DFT results

YAlIrO6 (space group P-31c), 193Ir Mössbauer parameters / DFT (r2SCAN) / isomer shift against Ir metal (Ir): 0.86 mm/s
Y2RhIrGe2 (space group Pmc21), 193Ir Mössbauer spectrum / DFT (r2SCAN) / isomer shift against Ir metal (Ir): 0.09 mm/s